DFT results

At the r2SCAN ΔSCF level, an O atom (neighbours In at 2.01 Å (which has 5 O), In at 2.08 Å (5 O), In at 2.13 Å (6 O); 3.47 Å from the defect) at an O vacancy holding one H (charge +1; as H on metal; the missing O was bonded to 2 In and 1 Zn; nearest metals Zn at 1.8 Å, In at 2.1 Å, In at 2.6 Å, In at 3.7 Å and Zn at 3.8 Å) in amorphous indium zinc oxide with an atomic In:Zn ratio of 2:1 (remark: not checked against measurements; a learned potential made the glass; includes a lasting rearrangement of the glass; without the cell's charged background, about 0.2 eV higher per unit of positive charge) shows a ΔBE(O 1s) relative to the O mean in the defect-free film of 0.02 eV. At the HSE06 ΔSCF on r2SCAN+rVV10 geometries level, an O atom (in C3MnO3; bonded to C; one of 3 alike) of the adsorbed product of the step O-H* + Mn(MeCp)(CO)3 → O-Mn(CO)3* + MeCpH on α-cristobalite SiO$_2$(101) with 4.9 Q³ silanols/nm² (surface coverage 0.61 nm⁻²) (remark: not checked against measurements; the product may have lower forms) shows a core-level O 1s binding-energy shift (relative to O bonded to C in gaseous Mn(MeCp)(CO)3) of 0.34 eV. At the r2SCAN ΔSCF on HSE06 geometries level, an O atom (bonded to 4 Hf at 2.16 to 2.30 Å; 3.1 Å from the defect's centre; 5.2 Å into the monoclinic HfO2 from the interface) at interstitial H (charge +1; 5.6 Å into the monoclinic HfO2 from the interface) in a stack of monoclinic HfO2(001) on amorphous SiO2 (remark: atoms' shifts narrowly missed their lab check; one small model of the interface) shows an O 1s core-level shift relative to the mean binding energy inside the defect-free monoclinic HfO$_2$ of 0.63 eV. At the r2SCAN ΔSCF on r2SCAN+rVV10 geometries level, an O atom (bonded to C and Ti, and to Al of the surface; one of 3 alike) of intact adsorbed Ti(OMe)4 on bare α-Al2O3(0001) (coverage 0.73 per nm²) (remark: not checked against measurements) shows a core-level O 1s binding-energy shift (relative to O bonded to C and Ti in gaseous Ti(OMe)4) of 0.58 eV, an initial-state part of the O 1s shift (relative to O bonded to C and Ti in gaseous Ti(OMe)4) of 1.28 eV and a final-state (screening) part of the O 1s shift (relative to O bonded to C and Ti in gaseous Ti(OMe)4) of -0.70 eV. According to PBEsol ΔSCF on r2SCAN+rVV10 geometries, an O atom (bonded to O, and to As of the surface) of intact adsorbed O2 on clean (110)-oriented In$_{0.5}$Ga$_{0.5}$As surface (surface coverage 0.69 nm⁻²) (remark: not checked against measurements; the alloy is an ordered stand-in; a bond of the surface opens; less sure, as electrons probably drifted into a level that the hole pulls down) has an O 1s binding energy shift relative to O bonded to 2 H in gas-phase H$_2$O of -3.36 eV. At the r2SCAN ΔSCF level, an O atom (neighbours Zn at 1.91 Å (which has 4 O), Zn at 1.92 Å (4 O), Zn at 1.92 Å (4 O), Zn at 2.10 Å (4 O); 2.66 Å from the defect) at an O vacancy with one H 2.9 Å away (charge -1; as H on metal; the missing O was bonded to 4 Zn; the metals nearest to the vacant site are Zn at 1.5 Å, Zn at 1.6 Å, Zn at 1.8 Å, Zn at 2.3 Å and Zn at 3.2 Å) in amorphous indium zinc oxide with an atomic In:Zn ratio of 1:2 (remark: not checked against measurements; a learned potential made the glass; it may ionize in a larger cell; metals trap two of the electrons, and in HSE06 such forms are almost never as stable as charge +1; without the cell's charged background, about 0.2 eV higher per unit of positive charge) shows a ΔBE(O 1s) relative to the O mean in the defect-free film of -0.29 eV. At the LAK ΔSCF on r2SCAN geometries level, an O atom (neighbours Zn at 1.90 Å (which has 4 O), Zn at 2.01 Å (5 O), In at 2.06 Å (5 O); 3.16 Å from the defect) at an O vacancy holding one H (charge -1; as H on metal; the missing O was bonded to 3 In and 1 Zn; nearest metals Zn at 1.7 Å, In at 1.9 Å, In at 2.7 Å, Zn at 3.1 Å and In at 3.2 Å) in amorphous 5:1:6 indium-gallium-zinc oxide (remark: not checked against measurements; a learned potential made the glass; metals trap two of the electrons, and in HSE06 such forms are almost never as stable as charge +1; without the cell's charged background, about 0.2 eV higher per unit of positive charge) shows a ΔBE(O 1s) relative to the O mean in the defect-free film of -0.99 eV. At the r2SCAN ΔSCF on HSE06+D3(BJ) geometries level, an O atom (bonded to 4 Hf at 2.09 to 2.69 Å; 2.7 Å from the defect's centre; 3.4 Å into the amorphous HfO2 from the interface) at an O dangling bond (backed by one Hf) (charge -1; 2.0 Å into the amorphous HfO2 from the interface) in a stack of amorphous HfO2 on monolayer WS2 (remark: atoms' shifts narrowly missed their lab check; one small model of the interface) shows an O 1s binding energy shift relative to the average inside the defect-free amorphous HfO$_2$ of -0.57 eV. According to r2SCAN ΔSCF, an O atom (neighbours Ga at 1.84 Å (which has 4 O), Ga at 1.87 Å (4 O), Ga at 1.97 Å (5 O); 3.14 Å from the defect) at an O vacancy (charge +2; the missing O was bonded to 3 Ga; nearest metals Ga at 1.5 Å, Ga at 2.0 Å, Ga at 2.8 Å, Ga at 3.0 Å and Ga at 3.4 Å) in amorphous gallium zinc oxide with an atomic Ga:Zn ratio of 5:1 (remark: not checked against measurements; a learned potential made the glass; without the cell's charged background, about 0.2 eV higher per unit of positive charge) has a ΔBE(O 1s) relative to the O mean in the defect-free film of -0.11 eV. According to HSE06 ΔSCF on r2SCAN geometries, an O atom (neighbours Zn at 1.96 Å (which has 5 O), In at 2.04 Å (5 O), In at 2.06 Å (6 O); 3.15 Å from the defect) at an O vacancy holding one H (charge -1; as H on metal; the missing O was bonded to 3 In; nearest metals In at 1.4 Å, In at 2.2 Å, In at 2.6 Å, In at 3.6 Å and Ga at 3.8 Å) in amorphous 4:1:1 indium-gallium-zinc oxide (remark: not checked against measurements; a learned potential made the glass; metals trap two of the electrons, and in HSE06 such forms are almost never as stable as charge +1; includes a lasting rearrangement of the glass; without the cell's charged background, about 0.2 eV higher per unit of positive charge) has a ΔBE(O 1s) relative to the O mean in the defect-free film of -0.81 eV. At the r2SCAN ΔSCF level, C on O's site next to Ti on Zr's site in monoclinic ZrO2 (space group P21/c) (charge -2, on the O site with 4 Zr at 2.15 to 2.27 Å, atom: O with 2 Zr at 2.01 to 2.09 Å and 1 Ti at 2.30 Å, 2.3 Å from the defect) (remark: such values missed their lab check) shows an O 1s BE shift referenced to the same crystallographic site in the pristine host of -0.88 eV, an O 1s core-level binding energy shift relative to the average over O sites in the perfect crystal of -1.11 eV, an initial-state O 1s binding-energy shift with respect to the corresponding site in the pristine crystal of -0.74 eV and a final-state relaxation contribution to the O 1s BE shift from the perfect-lattice value at the same site of -0.14 eV. According to LAK ΔSCF on r2SCAN geometries, an O atom (neighbours In at 2.08 Å (which has 5 O), In at 2.15 Å (5 O), In at 2.24 Å (6 O)) in amorphous indium gallium oxide with an atomic In:Ga ratio of 2:1 (defect-free, melt-quenched sample 4) (remark: not checked against measurements; a learned potential made the glass) has a ΔBE(O 1s) relative to the O mean in the defect-free film of -0.53 eV. At the r2SCAN ΔSCF level, an O atom (neighbours Ga at 1.87 Å (which has 4 O), Zn at 1.95 Å (4 O), Zn at 2.24 Å (5 O), In at 2.26 Å (6 O); 2.58 Å from the defect) at an O vacancy (charge +2; the missing O was bonded to 1 In, 1 Ga and 2 Zn; nearest metals Zn at 2.2 Å, Zn at 2.4 Å, Ga at 2.5 Å, In at 2.6 Å and Ga at 3.5 Å) in amorphous InGaZnO$_4$ (a-InGaZnO$_4$) (remark: not checked against measurements; a learned potential made the glass; without the cell's charged background, about 0.2 eV higher per unit of positive charge) shows a ΔBE(O 1s) relative to the O mean in the defect-free film of 0.47 eV. At the PBEsol ΔSCF on HSE06 geometries level, an O atom (bonded to 1 Si at 1.61 Å and 1 Zr at 2.04 Å with an angle of 104°; 4.4 Å from the defect's centre; 0.3 Å into the amorphous SiO2 from the interface) at an O vacancy with 2 Al in place of Zr and Hf beside it (charge -2; 0.8 Å into the orthorhombic Hf0.5Zr0.5O2 from the interface) in a stack of o-phase Hf$_{0.5}$Zr$_{0.5}$O$_2$(100) on an amorphous SiO$_2$ layer (remark: atoms' shifts narrowly missed their lab check; one small model of the interface; the alloy is an ordered stand-in; includes a wider rearrangement of the stack; atoms move off their sites; includes this model's interface dipole) shows an O 1s core-level binding-energy shift relative to the mean line inside the defect-free orthorhombic Hf$_{0.5}$Zr$_{0.5}$O$_2$ of -0.53 eV, a ΔE$_{IS}$(O 1s) relative to the mean line in defect-free o-Hf$_{0.5}$Zr$_{0.5}$O$_2$ of -1.25 eV and a screening part of the O 1s XPS chemical shift, measured from the mean line position within the orthorhombic Hf$_{0.5}$Zr$_{0.5}$O$_2$ with the defect absent of 0.72 eV. At the r2SCAN ΔSCF level, an O atom (of a hydroxyl; neighbours Zn at 1.92 Å (which has 4 O), In at 2.18 Å (7 O), In at 2.57 Å (6 O); H at 0.993 Å; 0.99 Å from the defect) at an O vacancy holding two H (charge +2; as one H on metal and a hydroxyl; the missing O was bonded to 1 In and 2 Zn; nearest metals Zn at 1.9 Å, Zn at 2.0 Å, In at 2.1 Å, In at 3.3 Å and Ga at 3.4 Å) in amorphous 3:1:2 indium-gallium-zinc oxide (remark: a learned potential made the glass; without the cell's charged background, about 0.2 eV higher per unit of positive charge) shows a ΔBE(O 1s) relative to the O mean in the defect-free film of 1.26 eV. At the r2SCAN ΔSCF level, an O atom (neighbours Ga at 1.81 Å (which has 4 O), Zn at 1.89 Å (4 O), Zn at 1.93 Å (3 O); 3.2 Å from the defect) at an O vacancy holding one H (charge -1; as H on metal; the missing O was bonded to 1 Ga and 3 Zn; nearest metals Zn at 1.7 Å, Ga at 1.8 Å, Zn at 2.1 Å, Zn at 2.1 Å and Ga at 3.4 Å) in amorphous 1:3:6 indium-gallium-zinc oxide (remark: not checked against measurements; a learned potential made the glass; it may ionize in a larger cell; metals trap two of the electrons, and in HSE06 such forms are almost never as stable as charge +1; without the cell's charged background, about 0.2 eV higher per unit of positive charge) shows a ΔBE(O 1s) relative to the O mean in the defect-free film of -0.42 eV. At the HSE06 ΔSCF on r2SCAN geometries level, W on Hf's site next to a vacancy of Zr in HfZrO4 (space group Pc) (polar orthorhombic phase, Hf and Zr in alternate (001) planes, charge 0, atom: O with 1 O at 1.49 Å and 1 Hf at 2.11 Å, 1.7 Å from the defect) (remark: such values missed their lab check) shows an O 1s BE shift referenced to the same crystallographic site in the pristine host of 1.53 eV and an O 1s core-level binding energy shift relative to the average over O sites in the perfect crystal of 1.29 eV. At the HSE06 ΔSCF on r2SCAN geometries level, an O atom (neighbours Ga at 1.81 Å (which has 4 O), In at 2.07 Å (5 O), In at 2.13 Å (6 O); 3.73 Å from the defect) at an O vacancy (charge 0; the missing O was bonded to 2 In, 1 Ga and 1 Zn; nearest metals Ga at 1.5 Å, In at 2.1 Å, In at 2.6 Å, Zn at 2.9 Å and Zn at 3.0 Å) in amorphous 3:2:1 indium-gallium-zinc oxide (remark: not checked against measurements; a learned potential made the glass) shows a ΔBE(O 1s) relative to the O mean in the defect-free film of -0.17 eV. According to HSE06 ΔSCF on r2SCAN geometries, a Hf–Sr defect pair (Hf$_\text{La}$–Sr$_\text{La}$) in hexagonal La$_2$O$_3$ (space group #164) (charge 0, on the O site with 4 La at 2.37 to 2.45 Å, atom: O with 1 Hf at 2.14 Å, 3 La at 2.58 to 2.81 Å and 1 Sr at 2.91 Å, 2.1 Å from the defect) (remark: such values missed their lab check) has an O 1s BE shift referenced to the same crystallographic site in the pristine host of 0.42 eV and an O 1s core-level binding energy shift relative to the average over O sites in the perfect crystal of 0.16 eV. According to HSE06 ΔSCF on r2SCAN geometries, an O atom (neighbours Ga at 1.81 Å (which has 4 O), Ga at 1.86 Å (4 O)) in amorphous 1:2:1 indium-gallium-zinc oxide (defect-free, melt-quenched sample 8) (remark: not checked against measurements; a learned potential made the glass) has a ΔBE(O 1s) relative to the O mean in the defect-free film of 0.32 eV. According to PBEsol ΔSCF on HSE06 geometries, an O atom (bonded to 2 Ge at 1.73 to 1.78 Å with an angle of 125°; 3.7 Å from the defect's centre; 1.7 Å into the amorphous GeO2 from the interface) at a Ge dangling bond (backed by three Ge) (charge -1; 0.3 Å into the amorphous GeO2 from the interface) in a stack of structural model 2 of GeO$_2$ on (001)-oriented Ge (remark: atoms' shifts narrowly missed their lab check; one small model of the interface) has an O 1s binding energy shift relative to the average inside the defect-free amorphous GeO$_2$ of -1.05 eV, an initial-state part of ΔE$_B$(O 1s) w.r.t. the mean E$_B$ of interior sites in amorphous GeO$_2$ with the defect absent of -0.54 eV and a final-state term in ΔE$_B$(O 1s), taking the interior mean of the defect-free amorphous GeO$_2$ as zero of -0.51 eV. At the r2SCAN ΔSCF level, an O atom (neighbours Ga at 1.89 Å (which has 6 O), In at 2.06 Å (5 O), In at 2.11 Å (5 O)) in amorphous indium gallium oxide with an atomic In:Ga ratio of 1:2 (defect-free, melt-quenched sample 3) (remark: not checked against measurements; a learned potential made the glass) shows a ΔBE(O 1s) relative to the O mean in the defect-free film of -0.45 eV. According to PBEsol ΔSCF on r2SCAN+rVV10 geometries, an O atom (bonded to N and Hf of the surface) of adsorbed atomic O on aminated m-HfO$_2$(001) (3.8 μ-NH$_2$ nm⁻², 3.8 μ-OH nm⁻²) (surface coverage 0.95 nm⁻²) (remark: not checked against measurements; the surface is metastable, as it has a lower form; at best metastable, as a reacted form is lower; a bond of the surface opens) has an O 1s binding energy shift relative to O bonded to 2 H in gas-phase H$_2$O of -4.07 eV. At the r2SCAN ΔSCF level, an O atom (bonded to 3 Hf at 1.98 to 2.13 Å; 3.4 Å from the defect's centre; 4.3 Å into the monoclinic HfO2(001) from the electrode's outer plane) at Nb on Hf's site (2.2 Å into the monoclinic HfO2(001) from the electrode's outer plane) in a stack of Ti$_3$AlC(001)/m-HfO$_2$(001)/Ti$_3$AlC(001) stack (remark: atoms' shifts narrowly missed their lab check; one small model of the interface; the stack's own moments are left out) shows an O 1s CLS vs. the same atom with the defect absent of -0.81 eV. At the PBEsol ΔSCF on r2SCAN+rVV10 geometries level, an O atom (in CHO2; bonded to C, and to In of the surface; accepting an H bond from O; one of 2 alike) of reacted HCOOH (split into CHO2 (on In) and H (on O)) on OH-terminated bixbyite In$_2$O$_3$(111) with a bridging OH density of 3.4 nm⁻² (surface coverage 0.56 nm⁻²) (remark: not checked against measurements; other products may be lower) shows an O 1s binding energy shift relative to O bonded to C in gas-phase HCOOH of -2.37 eV. According to HSE06 ΔSCF, an O atom (bonded to 3 Zr at 2.04 to 2.09 Å; 2.3 Å from the defect's centre; 4.2 Å into the amorphous ZrO2 from the interface) at interstitial H (charge -1; 2.0 Å into the amorphous ZrO2 from the interface) in a stack of a-ZrO$_2$-coated a-Al$_2$O$_3$ (remark: atoms' shifts narrowly missed their lab check; one small model of the interface) has an O 1s binding energy shift relative to the average inside the defect-free amorphous ZrO$_2$ of -0.54 eV. At the PBEsol ΔSCF on r2SCAN geometries level, O on C's site next to Sc on Si's site in 4H-SiC (space group P63mc) (4H polytype, charge +1, on the C site with 4 Si at 1.88 to 1.90 Å and the Si site with 4 C at 1.88 to 1.89 Å, atom: O with 3 Si at 1.92 to 1.93 Å and 1 Sc at 2.12 Å, part of the defect) (remark: such values missed their lab check) shows an O 1s core-level shift with respect to O_C in the +2 charge state of -0.39 eV. According to PBEsol ΔSCF on r2SCAN+rVV10 geometries, an O atom (in C4H10GaO3; bonded to C and O) of the adsorbed product of the step O-GaEt2* + O3 → O-GaEt(CH2CH2-OOOH)* (earlier: GaEt3 binds at O-H and loses Et as C2H6) on hydroxylated β-Ga$_2$O$_3$(010) (5.8 terminal OH/nm², 5.8 bridging OH/nm²) (surface coverage 0.73 nm⁻²) (remark: not checked against measurements; the product may have lower forms; less sure, as electrons probably drifted into a level that the hole pulls down) has an O 1s core-level shift (CLS) from O bonded to O in the free O$_3$ molecule of -3.24 eV. According to HSE06 ΔSCF, an O atom (bonded to 2 Si at 1.65 to 1.66 Å with an angle of 139°; 2.3 Å from the defect's centre; 0.1 Å into the Si0.5Ge0.5 from the Si0.5Ge0.5/SiO2 interface at the channel's upper face) at a Si dangling bond (backed by one Ge, one O and one Si) with added Cl (charge 0; 0.2 Å into the Si0.5Ge0.5 from the Si0.5Ge0.5/SiO2 interface at the channel's upper face) in a stack of HfO$_2$/SiO$_2$ bilayer on (001)-oriented Si$_{0.5}$Ge$_{0.5}$ epitaxially strained to the Si lattice (remark: atoms' shifts narrowly missed their lab check; one small model of the interface; the alloy is an ordered stand-in) has an O 1s CLS vs. the same atom with the defect absent of 0.16 eV. According to LAK ΔSCF on r2SCAN geometries, an O atom (neighbours Ga at 1.82 Å (which has 4 O), In at 2.11 Å (5 O), In at 2.35 Å (5 O); 2.78 Å from the defect) at interstitial H (charge -1; as H on metal; nearest metals Ga at 1.6 Å, Ga at 2.1 Å, In at 3.1 Å, Ga at 3.3 Å and Ga at 3.4 Å) in amorphous 1:4:1 indium-gallium-zinc oxide (remark: not checked against measurements; a learned potential made the glass; usually not the lowest form at this charge; includes a lasting rearrangement of the glass; without the cell's charged background, about 0.2 eV higher per unit of positive charge) has a ΔBE(O 1s) relative to the O mean in the defect-free film of -0.50 eV. According to HSE06 ΔSCF, an O atom (bonded to 1 Si at 1.62 Å and 1 Sb at 1.98 Å with an angle of 135°; bonded to the added Sb; 1.7 Å into the amorphous SiO2 from the interface) at a Si dangling bond (backed by three O) with Sb in place of the Si (charge 0; 3.0 Å into the amorphous SiO2 from the interface) in a stack of SiO$_2$ film on the Si(001) substrate (remark: atoms' shifts narrowly missed their lab check; one small model of the interface) has an O 1s binding energy shift relative to the average inside the defect-free amorphous SiO$_2$ of -1.52 eV. According to r2SCAN ΔSCF on HSE06 geometries, an O atom (bonded to 1 Si at 1.63 Å and 1 Hf at 1.97 Å with an angle of 142°; 0.8 Å from the defect's centre; 0.8 Å into the amorphous SiO2 from the SiO2/Hf0.5Zr0.5O2 interface nearest the channel's lower face) at an O vacancy (charge 0; 0.8 Å into the amorphous SiO2 from the SiO2/Hf0.5Zr0.5O2 interface nearest the channel's lower face) in a stack of Hf$_{0.5}$Zr$_{0.5}$O$_2$/SiO$_2$ gate stack on Si(001) (remark: atoms' shifts narrowly missed their lab check; one small model of the interface; atoms move off their sites) has an O 1s CLS vs. the same atom with the defect absent of -1.55 eV.